Computed values

GeH$_3$Cl (germyl chloride) (Cmc2$_1$) (at 1 GPa) was studied in HSE06+D3, where its theoretical band gap equals 6.04 eV.
Within r²SCAN, IrCoRhAl$_4$ (Amm2) is found to have a volume of 14.1 Å³ per atom.